Simulation summary

- a-SiO2 (4.1 OH/nm²), C atom (in a molecule with no bond to the surface; bonded to 3 H and Si; one of 3 alike) of intact adsorbed SiMe3(OEt), coverage 0.69 per nm²: HSE06 ΔSCF on r2SCAN+rVV10 geometries (remark: not checked against measurements; one small patch, and a learned potential made the glass; the surface is metastable, as it has a lower form) core-level C 1s binding-energy shift (relative to C bonded to 3 H and Si in gaseous SiMe3(OEt)) -0.33 eV
- adsorbate-free Rh(111), C atom (in CH3; bonded to 3 H, and to 3 Rh of the surface) of reacted ZnMe2 (split into CH3Zn (on Rh) and CH3 (on Rh)), coverage 1.01 per nm²: r2SCAN ΔSCF on r2SCAN+rVV10 geometries (remark: not checked against measurements; other products may be lower) core-level C 1s binding-energy shift (relative to C bonded to 3 H and Zn in gaseous ZnMe2, after adding the adsorbate-free surface's work function) -0.41 eV, initial-state part of the C 1s shift (relative to C bonded to 3 H and Zn in gaseous ZnMe2, after adding the adsorbate-free surface's work function) 2.86 eV, final-state (screening) part of the C 1s shift (relative to C bonded to 3 H and Zn in gaseous ZnMe2, after adding the adsorbate-free surface's work function) -3.27 eV
- diamond cubic silicon, As(Si)–C(i) pair, charge +1, atom: C with 3 Si at 1.74 to 1.82 Å, part of the defect: r2SCAN ΔSCF (remark: such values missed their lab check; one k-point can split like atoms by about 0.3 eV) C 1s binding energy minus that of carbon substituting for silicon in charge state 0 -2.05 eV, initial-state component of the C 1s XPS chemical shift, referenced to carbon substituting for silicon in the 0 charge state -2.09 eV, final-state contribution to the C 1s core-level shift relative to C on the Si site in charge state 0 0.04 eV
- hydroxylated α-Al2O3(0001), with 15.3 bridging OH per nm², C atom (in C2H5S; bonded to 3 H and C) of the adsorbed product of the step OH* + EtSH → SEt* + H2O, coverage 0.73 per nm²: r2SCAN ΔSCF on r2SCAN+rVV10 geometries (remark: not checked against measurements; the product may have lower forms) C 1s binding energy shift relative to C bonded to 3 H and C in gas-phase ethanethiol -1.73 eV, initial-state part of the C 1s shift (relative to C bonded to 3 H and C in gaseous EtSH) -0.71 eV, final-state (screening) part of the C 1s shift (relative to C bonded to 3 H and C in gaseous EtSH) -1.02 eV